Simulation summary

- CaYIr2Ga (Imm2), +1.5% shear strain between [001] and [100]: SCAN density of states within about 0.2 eV of the Fermi level 0.522 states/eV per atom
- Au₄InPd₇ (P4̄3m): HSE06 (remark: doubtful: the cell and its end members may not have kept one structure) energy of mixing from AuIn2 and AuPd2 in the Fm-3m structure -162.9 meV/atom